First-principles data

SnIr2Te2Se in P21 was studied in r2SCAN+rVV10, where its mass density equals 10.95 g/cc, its energy relative to the most stable decomposition products equals -27 meV/atom and its cohesion energy equals 4.78 eV/atom.
zinc-blende AlAs in F-43m was studied in HSE, where its ΔH_f equals -0.61 eV/atom. In experiments on it, the formation enthalpy is -116.3 kJ/mol (298.15 K).